crystal & space group & functional & calculated density [g/cm3] & cohesive energy per atom [eV per atom] & electronic density of states at the Fermi level N(E$_F$) [per eV per atom] \\
\hline
tetragonal K$_2$Zr$_5$Pt$_4$Sn$_3$Bi$_2$Te$_2$ & I-4m2 & r2SCAN+rVV10 & 8.40 & 5.27 & 0.021 \\